Task: estimate the r2SCAN result for Mg12InSn3 [P4/mmm].
Answer: density of states at the Fermi level with spin-orbit coupling 0.38 per eV per atom

Q: What does r2SCAN give for TaFe2Pd [P4/mmm, no. 123]?
A: The density of states at the Fermi level with spin-orbit coupling is 0.47 per eV per atom.

Task: estimate the r2SCAN result for MgSn [C2/m, no. 12].
Answer: density of states at the Fermi level with spin-orbit coupling 0.37 per eV per atom

Q: What does r2SCAN give for Ti6Ir5Pd [C2/m, no. 12]?
A: The density of states at the Fermi level with spin-orbit coupling is 0.59 per eV per atom.